DFT results

## ScZrAu<sub>6</sub> (space group Pmm2)
DFT (r2SCAN) results
scandium 3d occupation number per atom: 1.9
barycentre of the filled part of the Sc 3d band referenced to the Fermi energy: -2.85 eV
zirconium 4d occupation number per atom: 3.1
barycentre of the filled part of the Zr 4d band referenced to the Fermi energy: -3.03 eV
gold 5d occupation number per atom: 9.6
barycentre of the filled part of the Au 5d band referenced to the Fermi energy: -4.93 eV

## La2Cu2In (space group Pbam)
DFT (r2SCAN) results
indium 5s occupation number per atom: 1.2
barycentre of the filled part of the In 5s band referenced to the Fermi energy: -5.36 eV
indium 5p occupation number per atom: 2.2
barycentre of the filled part of the In 5p band referenced to the Fermi energy: -1.55 eV

## Mg<sub>14</sub>NiFeO<sub>16</sub> (space group P4/mmm)
r²SCAN+U results
nickel 3d occupation number per atom: 8.2
mean energy of the filled nickel 3d states measured from the valence band edge: -3.90 eV
iron 3d occupation number per atom: 6.2
mean energy of the filled iron 3d states measured from the valence band edge: -3.36 eV
oxygen 2p occupation number per atom: 5.5
mean energy of the filled oxygen 2p states measured from the valence band edge: -3.84 eV

## Mg<sub>3</sub>Ta<sub>2</sub>O<sub>8</sub> (space group Cmce)
DFT (r2SCAN) results
tantalum 5d occupation number per atom: 2.5
mean energy of the filled tantalum 5d states measured from the valence band edge: -3.11 eV
oxygen 2p occupation number per atom: 5.1
mean energy of the filled oxygen 2p states measured from the valence band edge: -2.03 eV

## Cs<sub>2</sub>KHfOF<sub>5</sub> (space group I4mm)
DFT (r2SCAN) results
cesium 5p occupation number per atom: 5.9
mean energy of the filled cesium 5p states measured from the valence band edge: -6.56 eV
potassium 3p occupation number per atom: 6.0
mean energy of the filled potassium 3p states measured from the valence band edge: -11.18 eV
hafnium 5d occupation number per atom: 1.7
mean energy of the filled hafnium 5d states measured from the valence band edge: -3.08 eV

## Sr3Ge3Si (space group C2/m)
DFT (r2SCAN) results
germanium 4s occupation number per atom: 1.6
barycentre of the filled part of the Ge 4s band referenced to the Fermi energy: -8.49 eV
germanium 4p occupation number per atom: 3.4
barycentre of the filled part of the Ge 4p band referenced to the Fermi energy: -2.61 eV
silicon 3p occupation number per atom: 3.0
barycentre of the filled part of the Si 3p band referenced to the Fermi energy: -3.78 eV

## YCo<sub>2</sub>GeN (space group Cmcm)
DFT (r2SCAN) results
yttrium 4d occupation number per atom: 1.9
barycentre of the filled part of the Y 4d band referenced to the Fermi energy: -3.24 eV
cobalt 3d occupation number per atom: 7.8
barycentre of the filled part of the Co 3d band referenced to the Fermi energy: -2.13 eV
germanium 4s occupation number per atom: 1.4
barycentre of the filled part of the Ge 4s band referenced to the Fermi energy: -9.73 eV

## CsMgH<sub>3</sub> (space group R-3m)
DFT (r2SCAN) results
cesium 5p occupation number per atom: 6.0
mean energy of the filled cesium 5p states measured from the valence band edge: -7.52 eV
hydrogen 1s occupation number per atom: 1.7
mean energy of the filled hydrogen 1s states measured from the valence band edge: -1.45 eV

## LaPtCuSi<sub>2</sub> (space group I-4m2)
DFT (r2SCAN) results
lanthanum 5d occupation number per atom: 2.3
barycentre of the filled part of the La 5d band referenced to the Fermi energy: -2.79 eV
lanthanum 4f occupation number per atom: 0.2
barycentre of the filled part of the La 4f band referenced to the Fermi energy: -2.25 eV
platinum 5d occupation number per atom: 9.0
barycentre of the filled part of the Pt 5d band referenced to the Fermi energy: -4.00 eV

## PdRhTeO<sub>6</sub> (space group P-31c)
DFT (r2SCAN) results
tellurium 5p occupation number per atom: 1.3
barycentre of the filled part of the Te 5p band referenced to the Fermi energy: -6.90 eV
oxygen 2p occupation number per atom: 4.9
barycentre of the filled part of the O 2p band referenced to the Fermi energy: -4.26 eV

## Mo<sub>2</sub>Cr<sub>4</sub>Zn<sub>3</sub>C<sub>3</sub> (space group C2/c)
DFT (r2SCAN) results
carbon 2p occupation number per atom: 3.2
barycentre of the filled part of the C 2p band referenced to the Fermi energy: -5.19 eV

## K2CeO3 (space group C2/m)
DFT (r2SCAN) results
potassium 3p occupation number per atom: 6.0
mean energy of the filled potassium 3p states measured from the valence band edge: -12.04 eV
cerium 5d occupation number per atom: 1.5
mean energy of the filled cerium 5d states measured from the valence band edge: -1.66 eV
cerium 4f occupation number per atom: 0.9
mean energy of the filled cerium 4f states measured from the valence band edge: -0.53 eV

## dibarium ferrite (space group Imma)
r²SCAN+U results
barium 5p occupation number per atom: 5.9
mean energy of the filled barium 5p states measured from the valence band edge: -10.85 eV
iron 3d occupation number per atom: 5.8
mean energy of the filled iron 3d states measured from the valence band edge: -5.49 eV
oxygen 2p occupation number per atom: 5.3
mean energy of the filled oxygen 2p states measured from the valence band edge: -2.29 eV

## TlNpSn<sub>2</sub>I<sub>8</sub> (space group P2/m)
r²SCAN+U results
tin 5s occupation number per atom: 2.0
mean energy of the filled tin 5s states measured from the valence band edge: -5.71 eV
tin 5p occupation number per atom: 1.6
iodine 5p occupation number per atom: 5.3
mean energy of the filled iodine 5p states measured from the valence band edge: -1.98 eV

## Tl<sub>2</sub>Ni(CN)<sub>4</sub> (space group P2<sub>1</sub>/c)
DFT (r2SCAN) results
thallium 6s occupation number per atom: 1.9
mean energy of the filled thallium 6s states measured from the valence band edge: -2.98 eV
thallium 6p occupation number per atom: 0.6
mean energy of the filled thallium 6p states measured from the valence band edge: -3.51 eV
nickel 3d occupation number per atom: 8.6
mean energy of the filled nickel 3d states measured from the valence band edge: -1.78 eV

## LaZrGa (space group P4/nmm)
DFT (r2SCAN) results
gallium 4s occupation number per atom: 1.2
barycentre of the filled part of the Ga 4s band referenced to the Fermi energy: -6.10 eV
gallium 4p occupation number per atom: 2.4
barycentre of the filled part of the Ga 4p band referenced to the Fermi energy: -1.48 eV

## C13H9NO2 (space group P21)
r²SCAN+rVV10 results
carbon 2p occupation number per atom: 2.7
mean energy of the filled carbon 2p states measured from the valence band edge: -5.32 eV
hydrogen 1s occupation number per atom: 0.6
mean energy of the filled hydrogen 1s states measured from the valence band edge: -6.48 eV
oxygen 2p occupation number per atom: 4.4
mean energy of the filled oxygen 2p states measured from the valence band edge: -4.49 eV

## Ni<sub>2</sub>Co<sub>3</sub>Te<sub>3</sub>O<sub>16</sub> (space group Cm)
r²SCAN+U results
nickel 3d occupation number per atom: 8.2
mean energy of the filled nickel 3d states measured from the valence band edge: -2.91 eV
cobalt 3d occupation number per atom: 7.0
mean energy of the filled cobalt 3d states measured from the valence band edge: -3.43 eV
tellurium 5s occupation number per atom: 0.8
mean energy of the filled tellurium 5s states measured from the valence band edge: -10.55 eV

## La<sub>4</sub>RuIr<sub>2</sub> (space group C2/m)
DFT (r2SCAN) results
lanthanum 5d occupation number per atom: 2.2
barycentre of the filled part of the La 5d band referenced to the Fermi energy: -2.23 eV
lanthanum 4f occupation number per atom: 0.2
barycentre of the filled part of the La 4f band referenced to the Fermi energy: -1.86 eV
ruthenium 4d occupation number per atom: 7.4
barycentre of the filled part of the Ru 4d band referenced to the Fermi energy: -1.90 eV

## CeZn (space group Pm-3m)
DFT (r2SCAN) results
cerium 5d occupation number per atom: 2.7
barycentre of the filled part of the Ce 5d band referenced to the Fermi energy: -1.62 eV
cerium 4f occupation number per atom: 1.1
barycentre of the filled part of the Ce 4f band referenced to the Fermi energy: -0.42 eV
zinc 3d occupation number per atom: 9.9
barycentre of the filled part of the Zn 3d band referenced to the Fermi energy: -7.18 eV

## La<sub>4</sub>S<sub>2</sub>Br<sub>3</sub> (space group P-3m1)
r²SCAN+rVV10 results
bromine 4p occupation number per atom: 5.2
barycentre of the filled part of the Br 4p band referenced to the Fermi energy: -5.47 eV

## C<sub>8</sub>H<sub>10</sub>N<sub>14</sub>O<sub>4</sub> (space group P-1)
r²SCAN+rVV10 results
carbon 2p occupation number per atom: 2.5
mean energy of the filled carbon 2p states measured from the valence band edge: -5.14 eV
hydrogen 1s occupation number per atom: 0.6
mean energy of the filled hydrogen 1s states measured from the valence band edge: -6.85 eV
oxygen 2p occupation number per atom: 4.4
mean energy of the filled oxygen 2p states measured from the valence band edge: -3.40 eV

## BaTaSbS<sub>6</sub> (space group P312)
r²SCAN+rVV10 results
sulfur 3p occupation number per atom: 4.7
mean energy of the filled sulfur 3p states measured from the valence band edge: -1.93 eV

## LaHfPd2 (space group P4/mmm)
DFT (r2SCAN) results
palladium 4d occupation number per atom: 9.2
barycentre of the filled part of the Pd 4d band referenced to the Fermi energy: -3.64 eV

## AuH3SBr3 (space group Pc)
r²SCAN+rVV10 results
gold 5d occupation number per atom: 9.4
barycentre of the filled part of the Au 5d band referenced to the Fermi energy: -3.88 eV
hydrogen 1s occupation number per atom: 0.6
barycentre of the filled part of the H 1s band referenced to the Fermi energy: -7.58 eV
sulfur 3p occupation number per atom: 4.0
barycentre of the filled part of the S 3p band referenced to the Fermi energy: -6.60 eV

## Ti<sub>2</sub>Ta<sub>3</sub>Rh (space group C2/m)
DFT (r2SCAN) results
titanium 3d occupation number per atom: 2.8
barycentre of the filled part of the Ti 3d band referenced to the Fermi energy: -1.52 eV
tantalum 5d occupation number per atom: 4.1
barycentre of the filled part of the Ta 5d band referenced to the Fermi energy: -1.90 eV
rhodium 4d occupation number per atom: 8.2
barycentre of the filled part of the Rh 4d band referenced to the Fermi energy: -3.36 eV

## BaHf(PO<sub>4</sub>)<sub>2</sub> (space group C2/m)
DFT (r2SCAN) results
barium 5p occupation number per atom: 6.0
mean energy of the filled barium 5p states measured from the valence band edge: -10.17 eV
hafnium 5d occupation number per atom: 1.7
mean energy of the filled hafnium 5d states measured from the valence band edge: -4.01 eV
phosphorus 3p occupation number per atom: 1.0
mean energy of the filled phosphorus 3p states measured from the valence band edge: -4.77 eV

## C<sub>4</sub>H<sub>10</sub>SeSn (space group P2<sub>1</sub>/c)
r²SCAN+rVV10 results
tin 5s occupation number per atom: 1.1
mean energy of the filled tin 5s states measured from the valence band edge: -7.72 eV
tin 5p occupation number per atom: 1.9
carbon 2p occupation number per atom: 3.6
mean energy of the filled carbon 2p states measured from the valence band edge: -4.84 eV
hydrogen 1s occupation number per atom: 0.6

## Sc<sub>6</sub>SnSe<sub>3</sub> (space group P2<sub>1</sub>/m)
DFT (r2SCAN) results
selenium 4p occupation number per atom: 4.7
barycentre of the filled part of the Se 4p band referenced to the Fermi energy: -5.02 eV

## RbTlNiBr<sub>6</sub> (space group P312)
r²SCAN+U+rVV10 results
rubidium 4p occupation number per atom: 6.0
mean energy of the filled rubidium 4p states measured from the valence band edge: -9.22 eV
thallium 6s occupation number per atom: 1.1
mean energy of the filled thallium 6s states measured from the valence band edge: -5.62 eV
thallium 6p occupation number per atom: 1.4
nickel 3d occupation number per atom: 8.3

## Zr<sub>3</sub>Ir<sub>2</sub>Zn (space group P4/mmm)
DFT (r2SCAN) results
zirconium 4d occupation number per atom: 3.1
barycentre of the filled part of the Zr 4d band referenced to the Fermi energy: -2.93 eV
iridium 5d occupation number per atom: 8.0
barycentre of the filled part of the Ir 5d band referenced to the Fermi energy: -3.47 eV
zinc 3d occupation number per atom: 9.9
barycentre of the filled part of the Zn 3d band referenced to the Fermi energy: -7.54 eV

## Cu2FeAl (space group P4/mmm)
DFT (r2SCAN) results
copper 3d occupation number per atom: 9.7
barycentre of the filled part of the Cu 3d band referenced to the Fermi energy: -3.52 eV
iron 3d occupation number per atom: 6.9
barycentre of the filled part of the Fe 3d band referenced to the Fermi energy: -2.54 eV
aluminum 3p occupation number per atom: 2.6
barycentre of the filled part of the Al 3p band referenced to the Fermi energy: -4.08 eV